{"formula": "YOF(0001) on top of BiOBr(001)", "xc": "r²SCAN+rVV10 with HSE06 band edges", "remark": "this method missed its lab check", "conduction offset (film less substrate) [eV]": 4.51}
{"formula": "AlInZnO₄", "sg": "Cmcm", "case": "Mg_In center, at the chemical potential limit most favorable to the defect", "xc": "r²SCAN with HSE06 band edges", "remark": "further charges may be stable", "formation energy with Fermi level at valence band top (charge 0) [eV]": 1.26}